{"formula": "Pt2Si", "sg": "Fm-3m", "xc": "GGA-PBEsol", "density [g/cm³]": 15.18, "states at Fermi level [per eV per atom]": 0.68, "measured": "Pt2Si (α, ZrH2 type, I4/mmm): density 15.196 g/cm³ (at 34 at.% Si, X-ray density)"}
{"formula": "NaCaN4", "sg": "P4/mmm", "xc": "GGA-PBEsol", "volume [Å³ per atom]": 13.4}
{"formula": "SnCd2SiAs4", "sg": "No. 82", "xc": "HSE06+D3", "net magnetic moment [μB per atom]": 0.00}
{"formula": "Al2Li6Si", "sg": "No. 164", "xc": "r²SCAN", "formation energy [eV per atom]": -0.22}
{"formula": "beta-TiAl2O5", "sg": "No. 63", "xc": "HSE", "calculated band gap [eV]": 4.84}
{"formula": "Al5CuMo2", "sg": "No. 115", "xc": "revTPSS", "density [g/cm³]": 5.66, "states at Fermi level [per eV per atom]": 0.06}
{"formula": "Ru2BaB2", "sg": "No. 139", "xc": "r²SCAN", "bulk modulus [GPa]": 97}
{"formula": "TaCuO3", "sg": "No. 12", "xc": "r2SCAN+U", "volume [Å³ per atom]": 13.8}
{"formula": "Be2SiO4", "sg": "No. 122", "case": "temperature: 300", "xc": "HSE", "lattice thermal conductivity in its best direction at 300 K by the Boltzmann equation in HSE06 [W/(m K)]": 85.29, "mean lattice thermal conductivity with one isotope of each element at 300 K by the Boltzmann equation in HSE06 [W/(m K)]": 85.80, "share of the heat-carrying phonons' scattering that is by four-phonon collisions at 300 K by the Boltzmann equation in HSE06 [%]": 2.1, "free path beyond which half of the heat is carried at 300 K by the Boltzmann equation in HSE06 [nm]": 124.3, "lattice thermal conductivity along a at 300 K by the Boltzmann equation in HSE06 [W/(m K)]": 85.29, "lattice thermal conductivity along b at 300 K by the Boltzmann equation in HSE06 [W/(m K)]": 85.29}
{"formula": "Sn2GeAs2", "sg": "No. 166", "case": "compare: mixture", "xc": "RPBE", "band gap in RPBE [eV]": 0.00}
{"formula": "Bi2YO3Cl3", "sg": "No. 129", "xc": "HSE", "calculated band gap [eV]": 3.74}
{"formula": "La2Ga2As", "sg": "R-3m", "xc": "r2SCAN+rVV10", "volume [Å³ per atom]": 25.9}
{"formula": "CuZrHf", "sg": "No. 107", "case": "(116) slab", "xc": "r²SCAN", "surface energy [J/m²]": 2.05}
{"formula": "AlGaZn2", "sg": "No. 123", "xc": "G₀W₀@r2SCAN", "lifetime of electrons at 2 eV by G0W0 [fs]": 14.8, "inelastic mean free path of electrons at 2 eV by G0W0 [nm]": 24.6, "inelastic mean free path of electrons at 5 eV by G0W0 [nm]": 4.9, "lifetime of holes at 2 eV by G0W0 [fs]": 13.6, "inelastic mean free path of holes at 2 eV by G0W0 [nm]": 19.0}
{"formula": "NbO2", "sg": "No. 14", "case": "(11-1) slab", "xc": "r2SCAN+rVV10", "work function [eV]": 3.64}
{"formula": "CsInSi7Te12", "sg": "P1", "xc": "r²SCAN", "lattice thermal conductivity along a at 300 K by the Boltzmann equation in r2SCAN [W/(m K)]": 0.17, "lattice thermal conductivity along b at 300 K by the Boltzmann equation in r2SCAN [W/(m K)]": 0.17, "lattice thermal conductivity along c at 300 K by the Boltzmann equation in r2SCAN [W/(m K)]": 0.16, "free path beyond which half of the heat is carried at 300 K by the Boltzmann equation in r2SCAN [nm]": 2.1, "mean lattice thermal conductivity with one isotope of each element at 300 K by the Boltzmann equation in r2SCAN [W/(m K)]": 0.17, "share of the heat-carrying phonons' scattering that is by four-phonon collisions at 300 K by the Boltzmann equation in r2SCAN [%]": 30.8}